Calculated properties

rhombohedral Ta2Nb2C3 in R3m by DFT-PBEsol → compression modulus 285 GPa
4H-ZnS in P63mc, +3.6% biaxial strain in the (0001) plane by Stillinger-Weber (force field) → ΔE vs. the undeformed cell 15.61 meV atom⁻¹, mean in-plane stress σ∥ (positive = tensile) 3.872 GPa
monoclinic Ti2NbV2Fe in C2/m, (100) plane strained biaxially by -1.5% by PET-OMat-S (machine-learned potential) → ΔE vs. the undeformed cell 4.725 meV atom⁻¹, mean in-plane stress σ∥ (positive = tensile) -3.401 GPa
In3AlP3Sb in R3m, +3.38% shear strain between [0001] and [11-20] by DFT (r2SCAN) (remark: without LO-TO splitting) → highest optical phonon frequency at Γ 350 1/cm
AgCuZnSiSe4 in I-4 by LAK → calculated direct band gap 1.421 eV
orthorhombic SrHg2O3 in Immm by DFT (r2SCAN) → formation energy from the elements -1.14 eV/atom
Sr2Ga3Ge in Pmm2 by DFT-PBEsol → polycrystalline P-wave velocity 4.488 km s⁻¹, isotropic aggregate VS 2.804 km s⁻¹, Debye temperature (elastic) 316.6 K
BeTe in R-3m by r²SCAN+D3(BJ) → average volume per atom 23.4 A^3/atom
trigonal GeSb4Te7, -0.75% axial strain in the [11-20] direction by r²SCAN+rVV10 → ΔE vs. the undeformed cell 0.357 meV atom⁻¹, uniaxial stress (+ tensile, − compressive) -0.479 GPa
trigonal CaCo2O6 in P-31m, under uniaxial strain of +2.25% in the [11-20] direction, other dimensions fixed by r²SCAN+rVV10 (remark: doubtful: the cells may differ in a second way, such as a distortion that only some of them made, so their differences needn't come from the stated change) → density of electronic states g(E) within roughly 0.2 eV on either side of the Fermi level 0.468 states/eV per atom
corundum-type In2S3, at a pressure of 4 GPa by hybrid DFT (HSE06) → calculated band-gap energy 1.81 eV; vs measured: In2S3 (I41/amd) at ambient pressure: band gap 2.1 eV
rhombohedral LaCo2Al in R-3m, keeping the LaPd2Al lattice by hybrid DFT (HSE06) → frequency of the lowest Γ-point optical mode (negative values denote imaginary frequencies) 72.73 1/cm
rhombohedral ZnMn2SnO6 in R3 by DFT (r2SCAN) → average volume per atom 10.8 A^3/atom
tetragonal Nb5Fe in P4/mmm, +1.6% equibiaxial strain in (001), other strain components zero by DFT-PBEsol → magnetization M 0.09 μ_B/atom
monoclinic Cs3RbPd2Te4 in C2 by PET-OMat-S (machine-learned potential) → Voigt–Reuss–Hill shear modulus 7.74 GPa, Young's modulus (Voigt–Reuss–Hill average) 20.70 GPa, Γ-point frequency of the computational cell's topmost phonon branch 186.1 1/cm, mixing enthalpy with respect to Immm Cs2PdTe2 and Immm Rb2PdTe2 2.639 meV atom⁻¹, VRH Poisson's ratio 0.337, polycrystalline P-wave velocity 2.471 km s⁻¹
cubic PtSb2 in Fm-3m by DFT (r2SCAN) (remark: doubtful) → avg. Fermi velocity vF 6.762 10⁵ m/s
monoclinic AgBO2 in Cc by MGGAC → effective mass of electrons 0.85 m_0
monoclinic CdHg3O4 in Pm, (010) plane strained biaxially by +1% by optB86b-vdW → ΔE vs. the undeformed cell 1.116 meV atom⁻¹, mean in-plane stress σ∥ (positive = tensile) 1.236 GPa
rhombohedral Hg5Se2Te3 in R3m, +1.5% axial strain in the [1-100] direction by DFT (r2SCAN) → length of lattice vector a 4.585 Å, cell length c 55.36 Å, theoretical density 7.719 g/cm³, average nearest-neighbour interatomic distance 2.758 Å, minimum distance from Se to its nearest neighbors 2.673 Å, maximum first-shell Se–neighbour separation r_max 2.752 Å
Ba2TiSnO6 in Fm-3m by rigid-ion Morse (force field) → average volume per atom 13.4 A^3/atom
rhombohedral ZrGe5N8 in R-3m by PET-MAD-S 1.6+D3(BJ) (machine-learned potential) → formation energy from the elements -0.31 eV/atom
CaCdOSe in P63mc by MS1 → effective mass of electrons 0.22 m_0
rhombohedral TeSe2 in R-3m, (0001) plane strained biaxially by +3% by vdW-DF-C09 → average volume per atom 28.4 A^3/atom
RbKLaYO4 in P2/m by DFT (LDA) → polycrystalline P-wave velocity 5.409 km s⁻¹, isotropic aggregate VS 3.034 km s⁻¹, Debye temperature (elastic) 392.3 K